At the r2SCAN level, NiAs-type MgTe (space group P63/mmc) (+3% biaxial strain in the (11-20) plane, other dimensions held) shows a mean distance to the nearest neighbour of 3.017 Å, a shortest distance from Te to its first shell of neighbours of 3.017 Å and a longest distance from Te to its first shell of neighbours of 3.068 Å.